Crystal & Symmetry & Method & Result \\
\hline
ZrSnO$_4$ & Cmmm & r2SCAN & E$_b$ (hydrogenic acceptor) 133.08 meV; hydrogenic donor ionization energy E$_D$ 21.29 meV; effective Bohr radius of a hydrogenic donor 18.3 angstrom; static permittivity ε$_s$ in the screened Coulomb potential of a point charge 18.3 \\
Sr$_2$SnSe$_3$ & Imm2 & r2SCAN+rVV10 & E$_b$ (hydrogenic acceptor) 19.80 meV; acceptor Bohr radius 10.0 angstrom; static permittivity ε$_s$ in the screened Coulomb potential of a point charge 32.9 \\
ScSbO$_4$ & I4$_1$md & r2SCAN & E$_b$ (hydrogenic acceptor) 198.85 meV; acceptor Bohr radius 2.6 angstrom; hydrogenic donor ionization energy E$_D$ 28.83 meV; effective Bohr radius of a hydrogenic donor 16.7 angstrom; static permittivity ε$_s$ in the screened Coulomb potential of a point charge 14.8 \\
Cs$_3$KH$_4$ & I$\bar{4}$3m & r2SCAN+rVV10 & E$_b$ (hydrogenic acceptor) 134.31 meV; acceptor Bohr radius 4.7 angstrom; hydrogenic donor ionization energy E$_D$ 175.22 meV; effective Bohr radius of a hydrogenic donor 3.7 angstrom; static permittivity ε$_s$ in the screened Coulomb potential of a point charge 12.0 \\
In$_4$TiGe$_3$O$_{14}$ & R$\bar{3}$m & r2SCAN & E$_b$ (hydrogenic acceptor) 34.70 meV; acceptor Bohr radius 4.5 angstrom; hydrogenic donor ionization energy E$_D$ 2.65 meV; effective Bohr radius of a hydrogenic donor 61.0 angstrom; static permittivity ε$_s$ in the screened Coulomb potential of a point charge 45.5 \\